Calculated properties

| compound | space group | system | theory | calculated band gap [eV] |
|---|---|---|---|---|
| trigonal Fe1 I1 Na1 O6(11-20) | P312, #149 | 5.0 Å film | PBEsol+U | 1.29 |
| monoclinic Ca1 O5 Se2(001) | C2/c, #15 | 5.4 Å film | HISS | 5.90 |